Simulation summary

initially bare CoSi2(111), ending in a Si-Co-Si trilayer, after adsorbing 16.4 F per nm², A = 1.10 nm² per surface cell by RPBE//r2SCAN+rVV10 (remark: a rebuilt layer, which a real surface needn't reach; r2SCAN+rVV10's magnetism here may be an artefact) => work function (WF) 6.29 eV, work function change upon surface modification 1.24 eV